Computed values

NH₂ on amorphous SiO₂ carrying OSiMe3 and OH at 2.1 and 2.1 per nm², respectively, coverage 0.69 per nm², reacted: its N on 1 Si, CH3 came loose from the slab, and in the surface 1 Si-C bond opened; RPBE-D3//r²SCAN+rVV10 (remark: not checked against measurements; one small patch, and a learned potential made the glass; the surface is metastable, as it has a lower form; other products may be lower); adsorption energy of the reacted state relative to the gas-phase molecule (negative if exothermic) -0.85 eV